DFT results

[GW (G0W0@PBE)] CsRbBrI (P4/mmm), -3% uniaxial strain along [100]: calculated band gap = 5.96 eV
[r²SCAN] AgCd2AlSe4 (Cm), uniaxially strained by +3% along [100]: calculated smallest direct gap = 0.609 eV
[PBEsol] Nb3VCr2Co2 (Cmmm): volume = 13.4 Å³ per atom
[r2SCAN+D3(BJ)] FeNb2S6 (Cm), Cm chemical order, 67% hetero-pairs: lattice constant a = 5.585 Å, lattice constant b = 9.667 Å, lattice constant c = 6.332 Å, density = 4.406 g/cm³, mean distance to the nearest neighbour = 2.338 Å
[r²SCAN] Sc2ZrNiCu2Al3 (Amm2): longest distance from Sc to its first shell of neighbours = 3.034 Å
[PBEsol] LiNiO6I (P312): energy of formation = -0.85 eV per atom
[PBEsol] MoCr2Ge (Ama2), ε_biax = -2% in the (010) plane: density of states within about 0.2 eV of the Fermi level = 0.680 states/eV per atom, energy relative to the unstrained cell = 15.72 meV/atom, mean in-plane stress, positive in tension = -9.970 GPa
[TM] ordered Ta0.5Nb0.5W0.5Mo0.5 (P4222) (remark: doubtful: it includes the strain energy of another functional's geometry): energy relative to the F-43m order = -1.552 meV/atom
[HSEsol] C2H6Cl2STe (P21), with the lattice vectors of C2H6Cl2SSe: calculated smallest direct gap = 3.424 eV
[MACE-MPA-0 (machine-learned potential)] HgTa2O6 (P42/mnm): shear modulus (Hill average) = 65.54 GPa, Young's modulus (Hill average) = 175.1 GPa, elastic constant C11 = 241.6 GPa, elastic constant C12 = 140.1 GPa, elastic constant C13 = 137.0 GPa, elastic constant C33 = 299.3 GPa
[HSE06+D3(BJ)] C4H20B4Cl2N2O6 (P-1), at 3 GPa: bulk modulus = 30 GPa
[HSE06+D3(BJ)] SbSe2 (P63/mmc) (remark: doubtful: it includes the strain energy of another functional's geometry): energy relative to the C2/m structure = 288.5 meV/atom
[AM05] PbB2Te4 (I422): hole mass (harmonic mean over directions) = 0.311 m_e
[PBEsol] Hf2WPt (P4/mmm): bulk modulus = 195 GPa
[rev-vdW-DF2] Hf2VS4Te2 (Cm): mean distance from the Hf site to its first shell of neighbours = 2.587 Å
[PET-OMat-S (machine-learned potential)] LuSc3Ru6Ni2 (R3m): energy of formation = -0.40 eV per atom
[HSE06] Hf3Zr3Ge2Si (P-62m) (remark: doubtful: it includes the strain energy of another functional's geometry): energy of formation = -0.74 eV per atom
[PBEsol+DMFT] 1T-PdSe2 (P-3m1): largest lasting moment of a d shell in the paramagnet = 0.037 μB, largest instantaneous moment of a d shell = 0.952 μB, mass enhancement of the quasiparticles = 1.033
[r2SCAN+D3(BJ)] Hf2ZrNbS8 (P3m1), under uniaxial strain of +1.6% in the [1-100] direction, other dimensions fixed: mean distance to the nearest neighbour = 2.529 Å, shortest distance from Zr to its first shell of neighbours = 2.545 Å, longest distance from Zr to its first shell of neighbours = 2.556 Å
[PET-OMAD-S (machine-learned potential)] ordered Sn0.5Si0.5Sb0.25P0.25As0.5 (C2): lowest optical phonon at the zone centre (negative if imaginary) = 35.86 cm⁻¹
[PBEsol] LuCu2Al3 (P6/mmm): density = 6.701 g/cm³, mean distance to the nearest neighbour = 2.591 Å, lattice constant a = 5.238 Å, lattice constant c = 3.994 Å, mean distance from the Lu site to its 18 nearest neighbours = 3.204 Å
[PBEsol] TiWO5 (Pmc21), +1.5% uniaxial strain along [100]: energy relative to the unstrained cell = 1.353 meV/atom, uniaxial stress, positive in tension = 2.088 GPa
[N12] Mn2RhSe4 (C2/m), UUD spin structure (remark: doubtful: it relaxed to a cell whose proportions differ from the given one's by over 8%): net moment = 0.16 μB per atom
[r²SCAN] NiZn2O4 (Imma): calculated band gap = 0.00 eV